r2SCAN gives the As_N defect (site 4 of 6) in NbW₆CN₆ in No. 156 (with 4.17% arsenic) (remark: doubtful: the cells may differ in a second way, such as a distortion that only some of them made, so their differences needn't come from the stated change) a length of lattice vector a of 2.875 Å, a lattice constant c of 21.17 Å, a mean dopant-site bond length (CN = 6) of 2.595 Å and a change in cell volume per atom of 5.123 %.
rev-vdW-DF2 predicts that TaWV2S8 in P3m1 has a length of lattice vector a of 3.207 Å and a lattice constant c of 24.20 Å.
r2SCAN predicts that ordered CsCl₀.₇₅Br₀.₂₅ in No. 221 has a length of lattice vector a of 7.094 Å.
PBEsol predicts that TaV₅ in No. 10 has a length of lattice vector a of 4.302 Å, a lattice parameter b of 3.014 Å, a lattice constant c of 6.729 Å, a density ρ of 8.741 g/cm^3, a mean NN distance of 2.531 Å and an average distance d_avg from Ta to the 14 nearest atoms of 2.825 Å.
r2SCAN gives the Ir_Pt defect in TiWCoPt in No. 47 (1 out of 8) a length of lattice vector a of 3.678 Å, a lattice parameter b of 3.844 Å, a lattice constant c of 3.954 Å, a mean dopant-site bond length (CN = 12) of 2.697 Å and a change in cell volume per atom of -0.117 %.
r2SCAN gives the Co_Cu defect in CuGaTi₂O₆ in No. 146 (1 out of 4) a length of lattice vector a of 5.072 Å, a lattice constant c of 13.67 Å, a mean dopant-site bond length (CN = 3) of 2.105 Å and a change in cell volume per atom of -0.213 %.
r2SCAN predicts that the Au_As defect in tetragonal Cu₃AsS₄ (1 out of 4) has a length of lattice vector a of 5.270 Å, a lattice constant c of 10.50 Å, a mean dopant-site bond length (CN = 4) of 2.389 Å and a change in cell volume per atom of 0.616 %.
r²SCAN+D3(BJ) predicts that ZrTi₂Sn₂S₁₀ in No. 156 has a length of lattice vector a of 3.571 Å and a lattice constant c of 29.13 Å.
HSE06 predicts that Ni substituting for Pb in rock-salt PbSe in Fm-3m (1 in 16) has a length of lattice vector a of 6.167 Å, a mean dopant-site bond length (CN = 6) of 3.038 Å and a change in cell volume per atom of -0.425 %.
HSE06 predicts that potassium tetrafluoropalladate(II) (K₂PdF₄) in No. 123 has a length of lattice vector a of 6.166 Å and a lattice constant c of 3.516 Å.
r2SCAN predicts that strontium hexafluorogermanate (SrGeF₆) in No. 148 has a length of lattice vector a of 5.307 Å and a lattice constant c of 14.74 Å.
r2SCAN gives the Ca_Sr defect in Sr₂Ir₃CuGa₄ in No. 115 (with 25% calcium) a length of lattice vector a of 4.278 Å, a lattice constant c of 10.23 Å, a mean dopant-site bond length (CN = 16) of 3.278 Å and a change in cell volume per atom of -1.273 %.
r2SCAN gives Nb₅Au in No. 10 a length of lattice vector a of 4.646 Å, a lattice parameter b of 3.395 Å, a lattice constant c of 7.136 Å, a density ρ of 10.32 g/cm^3, a mean NN distance of 2.802 Å and an average distance d_avg from Au to the 14 nearest atoms of 3.041 Å.
r2SCAN predicts that Ga substituting for Si in SrZnSi in P63/mmc (1 in 8) has a length of lattice vector a of 4.283 Å, a lattice constant c of 9.084 Å, a mean dopant-site bond length (CN = 3) of 2.490 Å and a change in cell volume per atom of 0.922 %.
PBEsol gives Ag₂Te₂S in No. 12 a length of lattice vector a of 17.31 Å, a lattice parameter b of 4.237 Å, a lattice constant c of 7.110 Å, a density ρ of 6.405 g/cm^3, a mean NN distance of 2.539 Å and an angle between the a and c axes of the conventional cell of 90.31 deg.
r2SCAN predicts that the S_N defect (next to 1 In, 2 Sc and 3 Y) in Y₃Sc₃In₂N₈ in No. 10 (1 out of 16) has a length of lattice vector a of 5.797 Å, a lattice parameter b of 3.358 Å, a lattice constant c of 11.08 Å, a mean dopant-site bond length (CN = 6) of 2.556 Å and a change in cell volume per atom of 2.978 %.